Simulation summary

[DFT (r2SCAN)] TiTaAu4 (P4/mmm, #123): ΔEf = -0.23 eV/atom
[DFT (r2SCAN)] SrIrAl4 (Pmma, #51): ΔEf = -0.62 eV/atom
[DFT (r2SCAN)] La5Sn3S (P6_3/mcm, #193): ΔEf = -1.28 eV/atom
[DFT (r2SCAN)] ordered OsAs0.5P1.5 (Pm, #6): ΔEf = -0.51 eV/atom
[DFT (r2SCAN)] VRhB3 (Cmcm): ΔEf = -0.59 eV/atom
[DFT (r2SCAN)] lithium dihydrogen arsenate (LiH2AsO4) (Pna2_1, #33): ΔEf = -1.46 eV/atom
[r²SCAN+U] TlFeTeO6 (P-31c, #163): ΔEf = -1.26 eV/atom
[r²SCAN+U] CsRb2PuI8 (P2/m, #10): ΔEf = -1.37 eV/atom
[r²SCAN+rVV10] actinium oxyiodide (AcOI) (P4/nmm, #129): ΔEf = -3.11 eV/atom
[r²SCAN+U+rVV10] Cs3Hg2MnCl9 (R-3m, #166): ΔEf = -1.60 eV/atom
[DFT (r2SCAN)] Cs2CuF4 (Cmce, #64): ΔEf = -2.55 eV/atom
[r²SCAN+U] Na2CeYO4 (P2/m, #10): ΔEf = -3.03 eV/atom
[r²SCAN+U] potassium cobalt formate (KCo(HCO2)3) (C2/c, #15): ΔEf = -1.22 eV/atom
[r²SCAN+rVV10] BaCaZnSe3 (Cmcm, #63): ΔEf = -1.85 eV/atom
[DFT (r2SCAN)] Co2NiPtAl4 (R-3m, #166): ΔEf = -0.71 eV/atom
[r²SCAN+rVV10] KTlCdSe2 (C2/m, #12): ΔEf = -0.85 eV/atom
[r²SCAN+rVV10] YPu2Br6 (C2/m): ΔEf = -1.82 eV/atom
[DFT (r2SCAN)] Sr2Mg6Si3 (P-62m, #189): ΔEf = -0.26 eV/atom
[DFT (r2SCAN)] Ca2Pd4InSn (P-3m1, #164): ΔEf = -0.74 eV/atom
[r²SCAN+U] Ca2MoF8 (C2/m, #12): ΔEf = -3.50 eV/atom
[r²SCAN+rVV10] C30H34O8 (P-1, #2): ΔEf = -0.20 eV/atom
[DFT (r2SCAN)] Sc4RuCu (P4/mmm, #123): ΔEf = -0.31 eV/atom
[DFT (r2SCAN)] Zr2TaGe2 (P4/mbm, #127): ΔEf = -0.79 eV/atom
[r²SCAN+U+rVV10] CuSeO4·5H2O (P-1, #2): ΔEf = -1.01 eV/atom; vs experiment: formation enthalpy -466.96 kcal/mol for CuSeO4(H2O)5 (298 K)
[DFT (r2SCAN)] Ca3NiPd8 (R-3m, #166): ΔEf = -0.53 eV/atom
[DFT (r2SCAN)] CaIr2Al2 (P4/mbm): ΔEf = -0.80 eV/atom
[DFT (r2SCAN)] La2RuZn3 (R-3m): ΔEf = -0.30 eV/atom
[DFT (r2SCAN)] Mg2CoSn2 (P2_1/m, #11): ΔEf = -0.05 eV/atom
[DFT (r2SCAN)] Ca2Cu3Al9 (C2/c): ΔEf = -0.23 eV/atom
[DFT (r2SCAN)] LaPd6Sn4 (P-6m2, #187): ΔEf = -0.67 eV/atom
[r²SCAN+U] Na2SrUF8 (I-4m2, #119): ΔEf = -3.76 eV/atom
[DFT (r2SCAN)] LiTl(NO3)2 (C2/c, #15): ΔEf = -0.79 eV/atom